* AlSbTe in R3: r2SCANh computed minimum vertical gap between the valence and conduction bands 2.67 eV, theoretical density 4.25 g cm⁻³